{"compound": "In2O3 (100) (Ia-3) deposited on Bi2MgO6 (100) (P42/mnm)", "method": "r²SCAN+rVV10", "work of separation [J/m²]": 1.35, "shortest distance across [Å]": 2.01, "interface dipole [eV]": -0.55}